{"compound": "polar orthorhombic (Pca21) Hf0.5Zr0.5O2 with Ca on 3.12% of the cation sites and compensating vacancies on 1.56% of the O sites", "system": "(111) film, +2% epitaxial strain, one Zr16Hf15CaO63 SQS supercell", "method": "DFT-PBEsol", "remark": "not checked against measurements", "unit-cell parameter a [Å]": 5.287, "lattice constant b [Å]": 5.083, "unit-cell parameter c [Å]": 5.106}
{"compound": "the transition state of the gas-phase abstraction BBr3 + H → BBr2 + HBr", "system": "doublet path", "method": "ωB97X-D3(BJ)", "breaking B–Br bond length [Å]": 1.99, "Mayer bond order of the breaking B–Br bond": 1.08, "H-Br distance (forming bond) [Å]": 1.54, "Mayer bond order (MBO) of the H–Br bond being formed": 0.70}
{"compound": "amorphous InGaZnO4 with 7.7 HCl nm⁻² adsorbed on the clean surface", "system": "1.16 nm² surface cell", "method": "r2SCAN+rVV10", "remark": "a rebuilt layer, which a real surface needn't reach; from a provisional projection; one patch of a glass that a learned potential made", "avg. ICOHP(O–Zn) before modification (intact back bonds, lifted surface O bound to 1 added H) [eV]": -1.99, "mean ICOHP of unbroken O–Zn backbonds after surface modification (lifted surface O bound to 1 added H) [eV]": -2.17}
{"compound": "the reaction Mo(HN(CH3)2)N* → MoN* + HN(CH3)2* on Mo/N-terminated β-Mo2N(001)", "method": "rev-vdW-DF2", "transition-state Mo–N bond length for the bond being broken [Å]": 3.07, "imaginary frequency of the transition state (magnitude, rigid slab) [cm⁻¹]": 118, "q_ads(TS), net Bader charge [e]": -0.48, "ZPE correction to the forward barrier [eV]": -0.09}
{"compound": "polar orthorhombic (Pca21) ZrO2 with Ba on 6.25% of the cation sites and W on 6.25% of the cation sites", "system": "σ = 0, Zr28Ba2W2O64 SQS (one configuration), monodomain, direction 1 = longest axis, direction 3 = +P defined from the fluorite structure", "method": "DFT (LDA)", "remark": "not checked against measurements", "piezoelectric tensor component e31 [C/m²]": -1.80, "piezoelectric tensor component e32 [C/m²]": -1.44, "piezoelectric tensor component e15 [C/m²]": -0.18, "piezoelectric tensor component e24 [C/m²]": 1.03}
{"compound": "freestanding (101)-oriented ZrO2 thin film 8 cation layers thick, cut from the ferroelectric orthorhombic Pca2_1 phase", "system": "polar axis ∥ c, biaxial strain ε = -1.5%, 1 × (OH⁻ on the +P face, H⁺ on the −P face) added per 36 Å² surface cell", "method": "r2SCAN+rVV10", "remark": "not checked against measurements", "film-center polar displacement along the bulk polar direction divided by the bulk polar displacement [%]": 110, "in-plane polar displacement of cations relative to anions at the film centre (magnitude) [Å]": 0.231, "cation off-centering with respect to the anion sublattice in the middle of the film, toward the positive face [Å]": 0.241}
{"compound": "gas-phase dissociation Hf(OtBu)4 → Hf(OtBu)3 + OtBu", "method": "B2GP-PLYP-D3(BJ)//ωB97X-D3(BJ)", "remark": "not checked against measurements", "ΔE_diss(0 K) [eV]": 5.38}
{"compound": "a-Ta2O5 (4.7 OH/nm²)", "system": "tricarbonyl(trimethylenemethane)ruthenium adsorbed on a full inhibitor layer of acetylacetone (enol) (bound by Hacac + OH* → C5H7O2* + H2O; 3.1 per nm²), 1.27 nm² supercell", "method": "rev-vdW-DF2//r2SCAN+rVV10", "remark": "not checked against measurements; one patch of a glass that a learned potential made; the slab has a lower form", "molecular E_ads, negative for exothermic adsorption [eV]": -0.63}
{"compound": "amorphous phase of In-Ga-Zn-O with 1:1:2 cation stoichiometry", "system": "O atom (bonded to 1 In and 3 Zn at 1.90 to 2.24 Å), defect-free quenched configuration #4", "method": "LAK on r2SCAN geometries", "remark": "such values missed their lab check; a learned potential made the glass", "¹⁷O QCC (C_Q) [MHz]": 2.99}
{"compound": "reaction Al(iPr-amd)I* → AlI* + iPr-amd* on Al/Co-terminated CoAl(110)", "system": "iPr-amd: N,N'-diisopropylacetamidinate", "method": "r2SCAN+rVV10//rev-vdW-DF2", "remark": "this method puts whole depositions too far uphill; a bond is so stretched that an adsorbate may be little more than its pieces; the slab's lower magnetic state isn't used", "reaction energy with each species adsorbed separately [eV]": 1.03}
{"compound": "NiOCp adsorbed on Ni(111)", "method": "optB88-vdW//rev-vdW-DF2", "remark": "the same calculation in rev-vdW-DF2 missed its lab check", "E_f (vs. Ni(s), CH4(g), H2O(g), H2(g)) [eV]": 5.17}
{"compound": "I-covered Al(111) at a coverage of 10.9 I atoms/nm², starting from the clean surface", "system": "0.83 nm² surface cell", "method": "r2SCAN+rVV10", "remark": "a rebuilt layer, which a real surface needn't reach", "average Bader charge before modification on lifted surface Al bonded to 1 added I [e]": 0.01, "mean q_Bader(Al) after modification, lifted surface Al bonded to 1 added I atoms [e]": 0.78, "mean interatomic distance r(Al–Al) in the intact back bonds before the surface is modified, for a lifted surface Al that goes on to bind 1 added I [Å]": 2.820, "post-modification mean bond distance of intact back bonds to Al for lifted surface Al coordinated by 1 added I [Å]": 2.654}
{"compound": "layered hexagonal (held flat) ZnO with Sr on 8.33% of the cation sites", "system": "stress-free, one quasi-random Zn44Sr4O48 cell", "method": "HSE06 on r2SCAN+rVV10 geometries", "remark": "not checked against measurements", "energy referenced to the wurtzite polymorph [meV per formula unit]": 137.6}
{"compound": "gas-phase reaction [GaMe2(SH)]2 → 2 GaMe2(SH)", "method": "a collision-limit estimate on ωB97M-V//PBE0-D3(BJ)", "remark": "not checked against measurements", "upper-bound log10 k(p→∞) at 200 °C, with k in s⁻¹": 7.4, "upper-bound log10 k(p→∞) at 300 °C, with k in s⁻¹": 9.6, "upper-bound log10 k(p→∞) at 400 °C, with k in s⁻¹": 11.1}
{"compound": "amorphous phase of Al2SiO5", "system": "reaction Si-O + NH3 → Si-NH2 + H-O of one molecule with one Si-O bond, at a single typical bond 1.57 Å long, where the attacked silicon has 4 Si–O bonds and the leaving oxygen has 1 O–Si and 1 O–Al bonds 162° apart", "method": "r2SCAN+rVV10", "remark": "this method missed its lab check on reaction energies; a learned potential made the glass; other bonds change too; the search is unsure in glasses with a metal; the attacked bond doesn't fully break", "ΔE_rxn (vs. free molecule + empty glass, negative = favourable) [eV]": 0.89}
{"compound": "TiSi2", "space_group": "Fddd", "system": "dissolved Mo, rich limits set by the pure elements or spontaneous vacancies, ignoring other compounds", "method": "DFT-r2SCAN", "remark": "not checked against measurements", "Ti-rich equilibrium activation enthalpy of interstitial diffusion, with its most stable site as the zero of energy [eV]": 3.80, "Si-rich equilibrium activation enthalpy of interstitial diffusion, with its most stable site as the zero of energy [eV]": 5.39}
{"compound": "B substituting for Si at the coincidence interface of C54 TiSi2(001) with two sheets of graphene", "system": "one solute atom per 0.59 nm², matched at 1:4 surface cells, rotated by 0.1°, graphene strained by -2.8% and -3.4%, with a the shortest axis and c the longest", "method": "r2SCAN+rVV10", "remark": "not checked against measurements; an idealized interface, with no sites tried inside the graphene", "ΔE_seg for the lowest-energy segregation site, bulk TiSi2 substitutional reference (negative = attractive) [eV]": -1.39}
{"compound": "clean AlN(10-10)", "system": "F atom (bonded to Si, and to Al of the surface; one of 2 alike) of intact adsorbed SiF4, at a coverage of 1.08/nm²", "method": "r2SCAN+rVV10", "remark": "at best metastable, as a reacted form is lower", "length of the F–Si bond [Å]": 1.59, "r(F_ads–Al_surf) [Å]": 2.16, "height along the surface normal, measured from the adsorbate-free slab's topmost heavy atom [Å]": 1.8}
{"compound": "a-Al2O3 (7.2 OH/nm²)", "system": "reaction [C2F3O2]* + Mo(CO)6 → [C2F3O2]Mo(CO)5* + CO at a full inhibitor layer of CF3COOH (bound by CF3COOH + OH* → C2O2F3* + H2O; 3.6 per nm²), 1.11 nm² supercell", "method": "rev-vdW-DF2//r2SCAN+rVV10", "remark": "not checked against measurements; one patch of a glass that a learned potential made; the separated products may be too high; the slab has a lower form", "overall energy change of reaction from isolated reactants to isolated products [eV]": 0.92}
{"compound": "loss of O⁻ from Rh(O)H on gas-phase electron attachment to leave neutral RhH", "method": "CCSD(T)//ωB97X-D3(BJ)", "remark": "not checked against measurements; some of this molecule's thresholds have a large triples correction", "thermochemical threshold Eth(0 K) [eV]": 2.43}
{"compound": "gaseous GaMe2(NMe2)", "system": "name: (dimethylamido)dimethylgallium", "method": "ωB97M-V//ωB97X-D3(BJ)", "contribution of nitrogen 2p atomic orbitals to the molecular orbital that loses an electron on vertical ionization [%]": 71, "contribution of hydrogen 1s atomic orbitals to the molecular orbital that loses an electron on vertical ionization [%]": 18, "contribution of gallium 4p atomic orbitals to the molecular orbital that loses an electron on vertical ionization [%]": 6, "RMS radius of the orbital vacated by vertical ionization [Å]": 1.5}
{"compound": "NiAl", "space_group": "Pm-3m", "system": "Sn migration by the vacancy mechanism, on Al's site, paired with a vacancy of Al, rich limits set by the pure elements or spontaneous vacancies, ignoring other compounds", "method": "optB86b-vdW on r2SCAN geometries", "remark": "the same calculation in r2SCAN missed its lab check; an upper bound; diffusion in real samples may be far faster", "activation energy of diffusion with equilibrium vacancies, Ni-rich [eV]": 2.34, "activation energy of diffusion with equilibrium vacancies, Al-rich [eV]": 3.41}
{"compound": "clean GaN (11-20) facet", "system": "reaction Mg (adatom) + Ga (top layer) → Mg (top layer) + Ga (adatom) (an adatom's exchange into the top layer), 1.14 nm² surface cell", "method": "ωB97M-V//r2SCAN+rVV10", "remark": "not checked against measurements", "ΔE_rxn [eV]": -0.83}
{"compound": "aqueous cleavage of the Zn-O bond of Zn(OH)(H2O)2-OSn(OH)3 (a cluster model of an oxide of In, Ga, Zn or Sn, such as IGZO or ITO) by H2O2 (keeping its O-O bond)", "system": "3 extra explicit H2O, [etchant] = 1 M, incoming ligand coordinates to the metal first", "method": "ωB97M-V/SMD//B3LYP-D4", "remark": "this method missed its lab check; includes the metal's uptake of water; the metal may hold too few waters; forms with a further bridge, which can be much lower, were left out", "relative Gibbs energy of the pre-reactive complex (25 °C, separated reactants as zero) [kJ mol⁻¹]": -65.8, "first transition-state free energy referenced to the reactants at infinite separation (zinc–oxygen bond formation, 25 °C) [kJ mol⁻¹]": -51.6, "ΔG(INT) relative to isolated reactants (bond unbroken, new metal-bound group other than H₂O, T = 25 °C) [kJ mol⁻¹]": -52.6, "Gibbs energy of the second transition state relative to the separated reactants (2 Zn-O bonds break, 25 °C) [kJ/mol]": -43.9, "Gibbs free energy of the product complex relative to the separated reactants at 25 °C [kJ mol⁻¹]": -46.0}
{"compound": "silicon nitride (Si3N4)", "space_group": "P63/m", "system": "cleavage along the (11-20) plane, β-Si3N4 type, cleavage through an atomic plane, leaving some of its atoms on each face, N termination on both faces", "method": "DFT-r2SCAN", "remark": "this cut was chosen for its relaxed work, and a flat one may break fewer bonds", "normal traction Tn at rigid opening δ = 1.4 Å [GPa]": 27.6, "normal traction Tn at rigid opening δ = 1.9 Å [GPa]": 10.7, "normal traction Tn at rigid opening δ = 2.6 Å [GPa]": 2.97, "normal traction Tn at rigid opening δ = 3.6 Å [GPa]": 0.52}
{"compound": "uncovered (110) face of molybdenum", "system": "C atom (bonded to H and 2 C, and to 3 Mo of the surface) of intact adsorbed Pt(MeCp)Me3, at a coverage of 0.89/nm²", "method": "r2SCAN on r2SCAN+rVV10 geometries", "remark": "partly dissociated, with a bond stretched by over 18%", "initial-state Bader charge of C (no core hole) [e]": -0.42, "atoms-in-molecules (AIM) charge on C with the core vacancy present and its charge counted [e]": -1.25, "Bader electrons gained by the adsorbate upon core-hole creation (overestimates the charge transfer)": 0.77}
{"compound": "a single Co adatom at a close-packed step of Cu(100)", "method": "r2SCAN+rVV10", "remark": "this method missed its lab check on barriers", "diffusion barrier for hops on the terrace above the step [eV]": 0.630, "hop barrier for an adatom attached at the step's foot, moving along the step [eV]": 0.385, "step-descent barrier by hopping, from the upper step edge [eV]": 0.998, "ES barrier for descent by hopping, E_saddle(step) − E_saddle(terrace) [eV]": 0.454, "exchange barrier for interlayer transport down the step, measured from the upper-edge site [eV]": 0.581, "Ehrlich–Schwoebel barrier for exchange (step-descent saddle energy minus terrace saddle energy) [eV]": 0.037}
{"compound": "gaseous CrS", "system": "name: chromium monosulfide", "method": "binary-encounter-Bethe (BEB) theory on Hartree-Fock orbitals with an ωB97M-V threshold", "remark": "not checked against measurements; its ionization threshold is unsure; Hartree-Fock's electronic state may differ from DFT's; spin-contaminated", "electron collisional ionisation rate coefficient in a Maxwellian plasma with kT_e = 2 eV [m³/s]": 6.1e-16, "electron collisional ionisation rate coefficient in a Maxwellian plasma with kT_e = 3 eV [m³/s]": 3.6e-15, "electron collisional ionisation rate coefficient in a Maxwellian plasma with kT_e = 5 eV [m³/s]": 1.8e-14, "electron collisional ionisation rate coefficient in a Maxwellian plasma with kT_e = 10 eV [m³/s]": 7.1e-14}
{"compound": "gaseous ZnFBr⁻", "system": "doublet, anion of: bromofluorozinc", "method": "ωB97X-D3(BJ)", "zero-point energy EZP [eV]": 0.050}
{"compound": "wurtzite gallium nitride", "system": "Er(Ga) defect, defect charge q = 0, n_def = 1 × 10^20 cm^-3, orientation-averaged", "method": "PBEsol (partly with r2SCAN force constants) + T-matrix and Boltzmann transport", "remark": "the same calculation in r2SCAN missed its lab check; from a small supercell, whose images affect the defect strongly", "κph at T = 200 K [W m-1 K-1]": 128, "κph at T = 400 K [W m-1 K-1]": 77.0, "κph at T = 600 K [W m-1 K-1]": 56.5}
{"compound": "amorphous In-Ga-Zn oxide (In:Ga:Zn = 1:1:4)", "system": "O atom (bonded to 1 In and 3 Zn at 1.90 to 2.33 Å), defect-free, quenched sample 3", "method": "LAK on r2SCAN geometries", "remark": "such values missed their lab check; a learned potential made the glass", "¹⁷O QCC (C_Q) [MHz]": -0.95}
{"compound": "CoSi2(111) (bare, Si-Co-Si termination)", "system": "intact adsorbed Co(CO)3(NO), at a coverage of 0.91/nm²", "method": "r2SCAN on r2SCAN+rVV10 geometries", "remark": "at best metastable, as a reacted form is lower", "work function of the adsorbate-covered surface [eV]": 5.26}